First-principles data

| compound | system | method | remark | result |
|---|---|---|---|---|
| cluster of 6 Fe atoms on a WSe$_2$ monolayer | lowest-energy structure found, unreacted with the surface | r2SCAN+rVV10 | this method missed its lab check; a much lower form may have been missed | binding energy per atom against isolated adatoms (positive if bound) 1.46 eV; energy to detach one atom as an isolated adatom 2.26 eV; energy per atom relative to the bulk metal 2.15 eV; binding energy per atom against free atoms (positive if bound) 2.73 eV; energy to split into adsorbed clusters of 3 and 3 atoms 4.07 eV |
| 2-atom Mo cluster on Si(100)-(2×1):Cl with one Cl on each dimer atom | most stable isomer identified, with any surface reaction | r2SCAN+rVV10 | this method missed its lab check; an atom lies within the surface; may include a change of the surface itself; includes the cost of raising sunken adatoms to the surface; it reacts with the surface, and a lower structure may well be missing | binding energy per atom against isolated adatoms (positive if bound) 0.90 eV |
| W4 cluster adsorbed on clean GaN(10$\bar{1}$0) | lowest-energy structure found, unreacted with the surface | r2SCAN+rVV10 | this method missed its lab check; rests on an intact structure that is metastable against reacting with the surface; the flat form isn't level | binding energy per atom against isolated adatoms (positive if bound) 1.30 eV; energy to detach one atom as an isolated adatom 2.18 eV; energy per atom relative to the bulk metal 2.86 eV; binding energy per atom against free atoms (positive if bound) 5.50 eV; energy to split into adsorbed clusters of 2 and 2 atoms 2.16 eV |
| 2-atom Ti cluster on TiN(111) capped by 1 ML F occupying the N sites of the following layer | most stable isomer identified, with any surface reaction | DFT (PBEsol) | the same calculation in r2SCAN+rVV10 missed its lab check; it reacts with the surface, and a lower structure may well be missing; an idealized termination | binding energy per atom against isolated adatoms (positive if bound) 0.72 eV; energy per atom relative to the bulk metal 1.72 eV; binding energy per atom against free atoms (positive if bound) 4.10 eV |